Formula, Case, Theory, Boron-11 quadrupole coupling constant (QCC) [MHz], η_EFG, N↑ − N↓ in the atom's Voronoi cell [electrons], s-orbital spin population in the atom's PAW sphere [electrons], Spin-up minus spin-down p occupation in the atom's PAW sphere [electrons]
zinc-blende BN, "Zn-for-B substitution, charge +1, spin 1, about C3v symmetry, nucleus: B with 4 N at 1.54 to 1.57 Å, 1.54 Å from the atom with the most spin, mean of 6 alike", hybrid DFT (HSE06), 0.30, 0.76, 0.000, -0.003, -0.003